* Mo(110)-(2×1) with 0.5 ML of O in threefold hollow sites, surface Mo atom (bonded to O and 10 Mo, and to 2 Si of the adsorbate; 1.0 Å below the adsorbate-free surface's top heavy atom) beside intact adsorbed Si2H6, coverage 0.89 per nm²: r²SCAN on r²SCAN+rVV10 geometries (remark: partly dissociated, with a bond stretched by over 18%) Mo Bader charge (ground state) 0.43 e, Mo Bader charge (core-hole state, incl. hole charge) -0.08 e